At the r2SCAN level, hexagonal Pt3IrSi2 (10-11) in P-62m (remark: perhaps lowered by a distortion) shows a specific surface energy of 1.5 J/m². According to r2SCAN+rVV10, hexagonal Al3ScC3 (11-20) in P63/mmc has a specific surface energy of 2.7 J/m². According to r2SCAN+rVV10, triclinic Al3GaTe6 (1-20) in P1 has a specific surface energy of 0.5 J/m². According to r2SCAN+rVV10, monoclinic PaOI3 (10-1) in C2/m has a specific surface energy of 0.1 J/m². At the r2SCAN level, hexagonal W2Nb3Si3C (11-22) in P63/mcm shows a specific surface energy of 2.3 J/m². At the r2SCAN+rVV10 level, the (211) surface of alpha-InCl in P213 shows a specific surface energy of 0.3 J/m². According to r2SCAN, L12 Al3Gd (211) has a specific surface energy of 1.1 J/m². According to r2SCAN+rVV10, trigonal SiB5CP5 (10-10) in P3m1 (remark: may be polar) has a specific surface energy of 2.6 J/m². At the r2SCAN level, trigonal ScZn2CuO4 (01-11) in P-3m1 (remark: may be polar) shows a specific surface energy of 1.4 J/m². At the r2SCAN level, orthorhombic Al2ScBO6 (121) in Pnma shows a specific surface energy of 1.6 J/m². According to r2SCAN, cubic Cu4PtYb (331) in F-43m has a specific surface energy of 1.6 J/m². According to r2SCAN, the (001) surface of Mg2Ru4Al3 in I4/mmm has a specific surface energy of 0.6 J/m². At the r2SCAN+rVV10 level, orthorhombic AgRa6S5 (131) in Cmcm shows a specific surface energy of 0.5 J/m². At the r2SCAN level, monoclinic GaEu3O (100) in P21/m shows a specific surface energy of 0.6 J/m². At the r2SCAN level, monoclinic TcTa7TiCu7N16 (130) in C2/m shows a specific surface energy of 1.1 J/m². At the r2SCAN level, the (0001) surface of Hf4CN in R-3m shows a specific surface energy of 2.1 J/m². At the r2SCAN+rVV10 level, rhombohedral Mg3AcSb3 (11-26) in R-3 shows a specific surface energy of 0.7 J/m². At the r2SCAN level, the (111) surface of Ca4Rh7As6 in Im-3m shows a specific surface energy of 1.1 J/m². At the PBEsol level, tetragonal Nb4SiS4 (100) in I4/mcm shows a specific surface energy of 0.0 J/m². According to r2SCAN+rVV10, cubic HgPd4Sb12 (310) in Im-3 has a specific surface energy of 0.7 J/m². At the r2SCAN level, the (10-14) surface of HfVO3 in R-3 shows a specific surface energy of 1.4 J/m². According to r2SCAN, rhombohedral Y3As5O12 (3-1-21) in R3 has a specific surface energy of 0.8 J/m². According to r2SCAN, tetragonal Cr4LiN5 (130) in I4/m has a specific surface energy of 1.2 J/m². At the r2SCAN+rVV10 level, triclinic zirconium dibromide (10-1) in P-1 shows a specific surface energy of 0.2 J/m². At the r2SCAN level, trigonal Zr2O (0001) in P-3m1 shows a specific surface energy of 1.3 J/m². According to r2SCAN, orthorhombic W5Sc2B7 (011) in Cmcm has a specific surface energy of 3.2 J/m². According to r2SCAN, tetragonal Ni6FeSi (111) in P4/mmm has a specific surface energy of 2.4 J/m². According to r2SCAN, monoclinic yttrium molybdate (021) in C2/c (remark: perhaps lowered by a distortion) has a specific surface energy of 0.6 J/m². At the r2SCAN level, hexagonal Zr2RbO2N (0001) in P63/mmc shows a specific surface energy of 0.3 J/m². At the r2SCAN+rVV10 level, the (111) surface of Li3IrPd4Cd4In4 in P-43m shows a specific surface energy of 1.2 J/m². At the r2SCAN+rVV10 level, triclinic SF8 (101) in P-1 shows a specific surface energy of 0.1 J/m². At the r2SCAN level, tetragonal Os2WNb5 (111) in P-4m2 shows a specific surface energy of 3.0 J/m².